Simulation summary

HSE06 ΔSCF on r2SCAN geometries predicts that Ir at an interstitial site in beta-Si3N4 (P63/m, hexagonal) (charge +3, atom: Ir with 6 N at 2.27 Å and 6 Si at 2.84 Å, part of the defect) (remark: such values missed their lab check, which had only other elements; the frozen core may make Ir's shifts too large) has an Ir 4f core-level binding energy shift relative to interstitial Ir in charge state -3 of 7.77 eV.